{"formula": "solid Ta(C2H6NO)(NMe2)4 (C2H6NO has SMILES CN(C)[O-])", "case": "molecular crystal, space group Pca21, 8 formula units per primitive cell", "xc": "rev-vdW-DF2", "Ta-O bond length (avg.) [Å]": 2.023, "Ta-N bond length (avg.) [Å]": 2.097, "smallest intermolecular O–H separation [Å]": 2.25, "smallest intermolecular C–H separation [Å]": 2.67, "intermolecular d_min(H···H) [Å]": 2.17, "smallest intermolecular Ta–C separation [Å]": 4.29}